| formula | symmetry | method | cell volume per atom [Å³ per atom] |
|---|---|---|---|
| cubic Cr4Mn3SrO12 | No. 204 | PBE+U | 10.6 |